compound & system & method & remark & ¹⁷O C_Q [MHz] \\
\hline
a-InGaZnO$_4$ obtained at a quenching rate of 3 K ps⁻¹ & O atom (bonded to 1 In, 1 Ga and 2 Zn; 3.04 Å from the defect) at an O vacancy holding two H (charge 0; as two H on metals; the missing O was bonded to 2 In and 1 Zn; nearest metals In at 2.0 Å, In at 2.1 Å, Zn at 2.2 Å, Ga at 2.9 Å and Zn at 3.3 Å) & LAK on r2SCAN geometries & such values missed their lab check; a learned potential made the glass & 2.72 \\